Simulation summary

crystal  symmetry  method  density of states N(E) averaged over approximately EF ± 0.4 eV [states/eV per atom]
Zr2MoSi2  P4/mbm  HSE06 hybrid DFT  0.284
CaAg5F8 (calcium silver fluoride)  I-4  DFT-LDA  0.481